First-principles data

SnSe grown at 700 °C (anion share 1) with Na at a doping level of 10^19.1 cm⁻³ by r2SCAN -> decimal logarithm of the hole number density per cubic centimetre 20.40, acceptor level above the valence band maximum 0.00104 eV, chemical-potential supersaturation -0.409 eV